Computed values

Formula	Symmetry	Case	Method	Result
orthorhombic ordered Cd0.5Mg0.5S	Pmn21	-2.4% [001] uniaxial strain	r2SCAN+D3(BJ)-ATM	lowest zone-center optical phonon frequency (negative if imaginary) 50.99 cm⁻¹; average high-frequency dielectric constant 4.521; directionally averaged long-wavelength refractive index 2.126
cubic Pt7Al	Fm-3m	-	PET-MAD-S 1.6 (machine-learned potential)	lowest zone-center optical phonon frequency (negative if imaginary) 34.76 cm⁻¹
tetragonal Cs2CaH2F2	I4/mmm	external pressure of 2 GPa	PET-MAD-S 1.6+D3(BJ) (machine-learned potential)	lowest zone-center optical phonon frequency (negative if imaginary) 57.90 cm⁻¹
Cs2Ge2BrCl5	Cm	-	r²SCAN	lowest zone-center optical phonon frequency (negative if imaginary) -119.0 cm⁻¹; average high-frequency dielectric constant 3.477; directionally averaged long-wavelength refractive index 1.865
orthorhombic HfW2TiO8	Cmmm	-	r²SCAN	lowest zone-center optical phonon frequency (negative if imaginary) -200.0 cm⁻¹
orthorhombic CrIrSe	Cmcm	in the CrIrTe lattice	HSE06+D3(BJ)	lowest zone-center optical phonon frequency (negative if imaginary) 84.01 cm⁻¹
tetragonal NbRh2Al3	P4/mmm	+2% equibiaxial strain in (001), other strain components zero	GGA-PBEsol	lowest zone-center optical phonon frequency (negative if imaginary) 106.8 cm⁻¹
AgGePSe	R3m	-	HSE	lowest zone-center optical phonon frequency (negative if imaginary) 34.39 cm⁻¹
monoclinic Na2AcLaSe4	P2/m	in the Na2AcYSe4 lattice	r²SCAN	lowest zone-center optical phonon frequency (negative if imaginary) 48.58 cm⁻¹; average high-frequency dielectric constant 5.269; directionally averaged long-wavelength refractive index 2.295
ScInTe2	P63/mmc	-	DFT-LDA	lowest zone-center optical phonon frequency (negative if imaginary) 39.16 cm⁻¹
W2SiGe3	Amm2	-	GGA-PBEsol	lowest zone-center optical phonon frequency (negative if imaginary) 118.4 cm⁻¹; electron-phonon coupling strength λ 0.200; conduction-electron mean free path at 300 K 14.62 nm
monoclinic Y4Hf3ZrP4	C2/m	-	r²SCAN	lowest zone-center optical phonon frequency (negative if imaginary) 31.41 cm⁻¹
cubic TiAg3Se4	P-43m	-	GGA-PBEsol	lowest zone-center optical phonon frequency (negative if imaginary) 31.67 cm⁻¹
orthorhombic ordered W0.8Mo0.2	Fmmm	uniaxial ε_[010] = +2.4%, ε_⊥ = 0	GGA-PBEsol	lowest zone-center optical phonon frequency (negative if imaginary) 79.39 cm⁻¹
LaIr3Pt2	P6/mmm	-	GGA-PBEsol	lowest zone-center optical phonon frequency (negative if imaginary) 51.55 cm⁻¹
orthorhombic NbW2Mo9	Immm	(010) plane strained biaxially by +0.75%	PET-OMat-S (machine-learned potential)	lowest zone-center optical phonon frequency (negative if imaginary) 129.0 cm⁻¹